{"formula": "c-BAs", "case": "B-site Y (Y_B), charge-neutral defect, Y relaxed from the lattice site to an interstitial-like position next to a vacancy", "xc": "r²SCAN + T-matrix and Boltzmann transport", "remark": "this method missed its lab check", "defect concentration n_d that lowers κ_L by 10% at 300 K [cm⁻³]": 2.9e+17, "defect concentration n_d that lowers κ_L by 50% at 300 K [cm⁻³]": 2.9e+18}
{"formula": "CHF2CF2CH2F → CHF2CF2CHF + H (gas phase)", "case": "parent molecule: 1,1,2,2,3-pentafluoropropane", "xc": "PBE0-D3(BJ)//ωB97X-D3(BJ)", "remark": "not checked against measurements", "D_0 [eV]": 4.10}
{"formula": "CCN surface species on an Al3Ta(110) slab with aluminum termination", "xc": "r²SCAN+rVV10//rev-vdW-DF2", "remark": "the same calculation in rev-vdW-DF2 missed its lab check", "E_f [CH4(g)/NH3(g)/H2(g) reference] [eV]": 4.15}
{"formula": "clean W(110)", "case": "reaction Ru(EtCp)2 → Ru(EtCp)* + EtCp* (Ru(EtCp)2 = bis(ethylcyclopentadienyl)ruthenium) at a full inhibitor layer of bis(dimethylamino)dimethylsilane (bound by SiMe2(NMe2)2 → SiC4H12N* + C2H6N*; 1.3 per nm²), 1.48 nm² surface unit cell, gas-phase pressure of 10 Pa", "xc": "transition-state theory on rev-vdW-DF2//r²SCAN+rVV10", "remark": "not checked against measurements; from a constrained structure, not a true saddle; the inhibitors move aside, over an unknown barrier; with estimated vibrations", "lg(k/s⁻¹) for the reaction starting from the adsorbed state, 250 °C": -10.8}
{"formula": "cubic RuAl", "sg": "Pm-3m, #221", "case": "freestanding 2.32-nm-thick (110)-oriented thin film, 11 monolayers", "xc": "DFT (r2SCAN)", "remark": "magnetic here, unlike the bulk, perhaps spuriously; functionals differ widely on its moments", "electronic density of states at the Fermi energy, N(E_F) [states/(eV atom)]": 0.776}
{"formula": "gaseous ReF", "xc": "ωB97M-V//PBE0-D3(BJ)", "remark": "a ground state's spin is unsure", "energy of the septet relative to the quintet [kJ/mol]": 35.0}
{"formula": "NH3 adsorbed on fluorinated α-Al2O3(1-102), with 8.2 terminal F and 8.2 bridging F per nm²", "case": "coverage 0.82 per nm², intact", "xc": "RPBE-D3//r²SCAN+rVV10", "remark": "not checked against measurements; the surface is metastable, as it has a lower form; a bond of the surface opens", "adsorption energy, negative when adsorption is favourable [eV]": -1.40}
{"formula": "reaction 6 MoOCl3(g) → Mo(s) + 4 MoOCl4(g) + MoO2Cl2(g)", "xc": "optB88-vdW//rev-vdW-DF2", "remark": "this method missed its lab check, putting depositions too far uphill", "reaction energy (electronic) [eV]": -0.93, "Δ_rG at 200 °C, p_i = 1 bar for every gas [eV]": 1.02, "Δ_rG at 300 °C, p_i = 1 bar for every gas [eV]": 1.40, "Δ_rG at 400 °C, p_i = 1 bar for every gas [eV]": 1.79}
{"formula": "β-Si3N4", "sg": "P63/m, #176", "case": "N-site Ge (Ge_N), at the N site with 3 Si neighbors (average distance 1.74 Å), spin moment 1 μB in the -2 charge state and 0 μB in the -3 charge state", "xc": "DFT (r2SCAN)", "remark": "it has rearranged away from the named sites; one charge is never the lowest (negative U); from an extrapolated curve; such barriers missed their lab check, and real ones can be far lower", "classical barrier for hole capture at charge state -3 (configuration-coordinate diagram) [eV]": 1.54}
{"formula": "Al(CH3)2 on the Al/Ni-terminated (110) surface of NiAl", "xc": "optB88-vdW//rev-vdW-DF2", "remark": "the same calculation in rev-vdW-DF2 missed its lab check", "formation energy with Al(s), CH4(g) and H2(g) as reference states [eV]": 0.07}
{"formula": "amorphous SiO2 with 4.1 OH per nm²", "case": "reaction O-H* + SiH2(NEt2)2 → O-SiH(NEt2)2* + H2 (first ligand exchange), 1.45 nm² cell", "xc": "HSE06-D3(BJ)//r²SCAN+rVV10 with a ωB97M-V cluster correction", "remark": "r2SCAN+rVV10 missed its lab check on barriers; one patch of a glass that a learned potential made", "reaction barrier with respect to the adsorbed initial state [eV]": 1.54, "TS energy relative to isolated reactants [eV]": 0.24, "E_a,rev (from adsorbed products) [eV]": 2.38, "overall ΔE‡ including the desorption step (greatest rise from any state to any that follows it) [eV]": 1.54}
{"formula": "4H-SiC", "sg": "P63mc, #186", "case": "vacant C site adjacent to C-site P (Va_C–P_C), 4H, q = -1, C site (4 × Si at 1.88–1.90 Å)", "xc": "DFT (r2SCAN)", "Bader charge of one Si atom 2.1 Å from the defect center [e]": 2.66, "average Bader charge of 2 Si atoms 2.2 Å from the defect center [e]": 2.65, "Bader charge of one Si atom 2.3 Å from the defect center [e]": 1.50, "average Bader charge of 2 C atoms 3.0 Å from the defect center [e]": -2.59, "average Bader charge of 2 C atoms 3.1 Å from the defect center [e]": -2.75, "average Bader charge of 5 C atoms 3.2 Å from the defect center [e]": -2.73}